With vdW-DF3-opt1, we obtain for TaIr$_{3}$ (P6$_{3}$/mmc, No. 194) a density of electronic states g(E) within roughly 0.2 eV on either side of the Fermi level of 0.378 states/eV per atom.
Calculations on Ga2MoWO8F2 (P-4m2) with DFT-r2SCAN yield a m$_{e}$* of 1.56 m0.